Calculated properties

substrate-free HfO2 film with a thickness of 6 cation layers, cut parallel to the (001) plane of the polar Pca21 crystal, polar axis c, with 1 H2O taken up on each face per 26 Å² cell, faces named by its polarization as cut
functional: one-shot HSE06 on r2SCAN+rVV10 orbitals and geometries
remark: not checked against measurements; the film left that phase as it relaxed, and what it became depends on the search
surface excess energy per unit area relative to the parent crystal and gaseous H2O at 0 K, averaged over both sides: 0.415 J/m²
E_rel w.r.t. monoclinic P21/c bulk and H2O(g) at 0 K: 185.1 meV per cation

Al/Cu(110) (single adatom)
functional: RPBE
remark: the same calculation in r2SCAN+rVV10 missed its lab check on barriers
activation energy for adatom hopping along the easiest direction: 0.214 eV
ΔE_hop, second easiest direction: 0.988 eV
adatom–surface atom exchange barrier, Eex: 0.179 eV

Si(111) with one H on each top Si atom, etch step (*Si)SiBr3 + Br(g) → *Si• + SiBr4(g) (Br• breaking the last Si-Si back bond; once the site has reacted with 2 HBr), 1.15 nm² cell
functional: rev-vdW-DF2//r2SCAN+rVV10
remark: not checked against measurements; its electronic state is in doubt; the path was followed in a higher electronic state; without the halogen atom's spin-orbit coupling
reaction energy before product desorption, relative to the separated reactants: -2.39 eV

SiH3CH3* → SiH2CH3* + H* on Si-terminated tetragonal MoSi2(112) with 16.9 preadsorbed Si atoms/nm², 1.24 nm² cell
functional: rev-vdW-DF2
remark: this method missed its lab check on clean surfaces' barriers; the layer has a lower arrangement that the search missed; the surface itself rearranges; counts from the reactant's rearranged layer
transition-state energy referenced to the vapour-phase reactant: -0.03 eV
ΔEa,app (covered − clean), with gas-phase reference states: -0.08 eV

Si2N2O in Cmc21, Al on Si's site next to B on Si's site, in its lowest form at each charge
functional: DD-r2SCAN
remark: not checked against measurements
relaxation volume in charge state 0: -1.7 Å³

in-diffusion of Si at ferromagnetic Ni(100), 1.8 Si atoms/nm², from its most stable site on the surface to that 2.15 to 4.3 Å deep
functional: BEEF-vdW + harmonic transition-state theory on rescaled rev-vdW-DF2 geometries and vibrations
remark: not checked against measurements; the saddle leads to a state with a displaced host atom
decadic logarithm of the 200 °C rate coefficient in s⁻¹: -19.2
decadic logarithm of the 300 °C rate coefficient in s⁻¹: -13.7
decadic logarithm of the 400 °C rate coefficient in s⁻¹: -9.8

RuAl in Pm-3m, Pd migration by the vacancy mechanism, starting from Pd on Al's site and a vacancy of Al, whose lowest pair has Pd moved to Ru's site
functional: DFT-r2SCAN
remark: not checked against measurements; a structure wasn't relaxed in its final electronic state; a lower, disordered structure isn't counted; the vacancy wasn't relaxed in its final electronic state
solute–vacancy binding energy (positive = attractive): 0.51 eV

SiHI2 adsorbed on the Si-terminated (110) face of Mo3Si after preadsorption of 3.7 N(CH3)2 species per nm², 1.35 nm² cell
functional: r2SCAN+rVV10//rev-vdW-DF2
remark: the same calculation in rev-vdW-DF2 missed its lab check on clean surfaces; the layer rearranges into a higher form than its reference, and a lower one may exist; an adsorbed state may be short-lived; the search may have missed a lower arrangement of the layer
change in adsorbate binding energy from the clean surface (positive = weakened, negative = strengthened): 0.56 eV

ferroelectric t-PbTiO3(001) (P4mm) between (001)-oriented copper plates with no voltage across them, 17 cation planes thick, ending in TiO2, fcc Cu strained to fit the film, abrupt single-domain model, planes counted from the interface that the polarization points away from
functional: r2SCAN+rVV10
remark: not checked against measurements; the electrode is strained by up to 8.7%
out-of-plane polar cation–anion displacement δz in cation plane 7: 0.25 angstrom
out-of-plane polar cation–anion displacement δz in cation plane 8: 0.31 angstrom
out-of-plane polar cation–anion displacement δz in cation plane 9: 0.25 angstrom
out-of-plane polar cation–anion displacement δz in cation plane 10: 0.31 angstrom
out-of-plane polar cation–anion displacement δz in cation plane 11: 0.25 angstrom
out-of-plane polar cation–anion displacement δz in cation plane 12: 0.31 angstrom

Si40C44H60 model of a-SiC:H at 42 at% H, reaction Si-C + HCl → Si-Cl + H-C of one molecule with one Si-C bond, mean over 3 typical bonds
functional: PBE0-D3(BJ) on r2SCAN+rVV10 geometries
remark: the same calculation in r2SCAN+rVV10 missed its lab check on reaction energies; the glass is a bond-switching model; many such bonds gave no path
overall reaction energy from the free gas molecule and guest-free glass to the product (negative if downhill): 0.72 eV

α-cristobalite SiO2(101) with 4.9 single silanols per nm², band of the bend of OH bonded to Hf (2 modes per cell) at the reacting site before the step Hf-O-H* + Ti(OMe)4 → Hf-O-Ti(OMe)3* + MeOH (earlier: HfCl4 binds at O-H and loses Cl as HCl, then H2O replaces the grafted group's Cl with OH, releasing HCl (three times)), 1.6 nm² cell
functional: DFT-PBEsol
remark: such values missed their lab check in r2SCAN+rVV10; less sure, as it couples to atoms that were held
harmonic vibrational frequency (intensity-weighted average): 647 1/cm

Al diffusion along the coincidence interface of Ru(0001) with Si-terminated 3C-SiC(111), matched at 4:3 surface cells, rotated by 30°, SiC strained by 1.4% and 1.4%
functional: RPBE
remark: the same calculation in r2SCAN missed its lab check; an idealized interface
Em of the substitutional Al–Ru vacancy pair along [2-1-10]: 1.74 eV
Em of the substitutional Al–Ru vacancy pair along [01-10]: 1.74 eV